We ran PBEsol on BeZnCd4Te6 [Cm] and found that its energy of formation is -0.37 eV per atom. When a Co dopant on an Ir site (Co_Ir) in monoclinic LaIrO4 [P2_1/c] (substitution level 1/4) is calculated with vdW-DF-cx, the density of states within about 0.4 eV of the Fermi level is 0.735 states/eV per atom, the spin polarisation near the Fermi level is -13.21 %, the net spin moment of the cell is 1.552 μB and the largest spin moment on one atom is 1.338 μB. When orthorhombic Co4Pd3 [Immm] is calculated with LDA, the net moment is 1.10 μB per atom. We ran vdW-DF-C09 on tetragonal BaMgAu2Ga(100) [I-4m2] (thickness t = 8.9 Å) and found that its calculated band gap is 0.00 eV. We ran r2SCAN on a neutral Bi vacancy defect (v_Bi) (site 1 of 2) in orthorhombic Y5SbBi4 [Immm] (30-atom supercell) and found that its density of states within about 0.4 eV of the Fermi level is 0.216 states/eV per atom. When monoclinic Ag4TiSiTe6 [Cm] is calculated with r2SCAN+rVV10 (remark: doubtful: it includes the strain energy of another functional's geometry), the energy of mixing from Ag2TiTe3 and Ag2SiTe3 in the Cmc21 structure is -2.208 meV/atom. We ran r2SCAN on an As dopant on a Sn site (As_Sn) in rhombohedral UAu2Sn [R-3m] (substitution level 1/8) and found that its net spin moment of the cell is 0.000 μB. When TaRhSi [Pnma] is calculated with HISS (remark: doubtful: the average over energy may be far from the value at the Fermi level itself, and can even change the other way), the density of states within about 0.4 eV of the Fermi level is 0.166 states/eV per atom. We ran LDA on a nanosheet of orthorhombic InPbClI2 [Cmcm] (thickness 1 layer) and found that its mean electron mass is 0.46 electron masses. We ran PBEsol on Cs10AgAuO4Te2 [I4/mmm] and found that its energy of mixing from Cs5AgO2Te and Cs5AuO2Te in the P4/mmm structure is 0.170 meV/atom. When a film with its surfaces parallel to the (101) planes of W2Cr (approximately 12 Å thick, {310} in cubic notation) is calculated with HISS, the density of states within about 0.2 eV of the Fermi level is 0.424 states/eV per atom. When trigonal Ir2Al3 [P-3m1] is calculated with PBEsol, the density of states within about 0.4 eV of the Fermi level is 0.487 states/eV per atom. We ran PBEsol on tetragonal magnesium acetylide(100) [P4_2/mnm] (thickness t = 7.8 Å) and found that its surface energy is 1.16 J/m². When a neutral Al vacancy defect (v_Al) in hexagonal YCuAl [P-62m] (27-atom supercell, referenced to the pure elements) is calculated with PBEsol, the defect formation energy is 2.21 eV. We ran LDA on tetragonal SrPtAl6 [P4/mmm] and found that its volume is 19.3 Å³ per atom. We ran r2SCAN+SOC on an Al dopant on a Zn site (Al_Zn) in tetragonal RuCu3Zn4 [P4/mmm] (substitution level 1/16) (remark: doubtful: it includes the strain energy of another functional's geometry) and found that its substitution energy is -0.52 eV. When a Re dopant on a Mg site (Re_Mg) (4-fold site) in orthorhombic magnesium orthosilicate [Cmc2_1] (substitution level 1/12) is calculated with r2SCAN+D3(BJ) (remark: doubtful: it includes the strain energy of another functional's geometry), the substitution energy is 8.87 eV. When a Pd dopant on a Ni site (Pd_Ni) (site 3 of 3) in hexagonal WNi7 [P-6m2] (substitution level 1/21) is calculated with HSE06, the density of states within about 0.4 eV of the Fermi level is 0.564 states/eV per atom. We ran r2SCAN on neutral antisite In on the Pd sublattice (In_Pd) in trigonal PdNi2InSb [P3m1] (30-atom supercell, referenced to the pure elements) (remark: doubtful) and found that its defect formation energy is 0.48 eV. We ran HSE06 on monoclinic SrCa5S6 [C2/m] and found that its lattice constant a is 7.053 Å, its lattice constant b is 12.22 Å and its lattice constant c is 7.051 Å. When tetragonal Rb2ScAlF4Cl4 [I4/mmm] is calculated with PBEsol, the calculated band gap is 4.42 eV. When a neutral F interstitial defect (F_i) in monoclinic Ga5AlAsSb5 [Pm] (24-atom supercell, referenced to the pure elements) is calculated with PBEsol (remark: doubtful: a reported test of magnetic order or of stability may not show what is said of it), the defect formation energy is -2.30 eV. When BiSbP2S2 [P1] is calculated with HSE06+D3, the volume is 27.3 Å³ per atom. We ran r2SCAN+D3(BJ)-ATM on a neutral Al vacancy defect (v_Al) in hexagonal Ti4AlSiN2 [P-6m2] (32-atom supercell, referenced to the pure elements) and found that its defect formation energy is 3.51 eV.